DFT results

[PET-MAD (a learned potential, grain ang: 24, relaxed ang: 16)] Σ = 13 (320) boundary in copper: GB energy = 0.824 J/m^2, GB excess volume = 0.218 angstrom